Simulation summary

DD-RSH-CAM run on alpha-NbO2 (I41/a), Se on O's site, on the 16f site with 3 Nb neighbours at a mean 2.04 Å (remark: this charge state isn't settled) finished: shortest Se–Nb bond length, q = +2 = 2.41 Å, distance of the Se atom from the lattice site, charge +2 = 0.12 Å, shortest Se–Nb bond length, q = 0 = 2.41 Å, distance of the Se atom from the lattice site, charge 0 = 0.12 Å